Calculated properties

r2SCAN run on BaCeO3 (Pnma) finished: ⟨V_Bader⟩(Ba) = 24.2 Å^3, ⟨V_Bader⟩(Ce) = 15.5 Å^3, ⟨V_Bader⟩(O) = 15.3 Å^3